With MACE-MPA-0 (machine-learned potential), we obtain for trigonal NiPtCo (#156) a G_VRH of 99.33 GPa, a modulus of elasticity (Hill average) of 258.4 GPa, a c11 of 386.7 GPa, a c12 of 163.4 GPa, a c13 of 127.1 GPa and a c33 of 346.2 GPa. With MACE-MPA-0 (machine-learned potential), we obtain for trigonal InB₅P₂Sb₄ (#156) a G_VRH of 42.06 GPa, a modulus of elasticity (Hill average) of 111.9 GPa, a c11 of 171.3 GPa, a c12 of 79.95 GPa, a c13 of 74.35 GPa and a c33 of 190.5 GPa.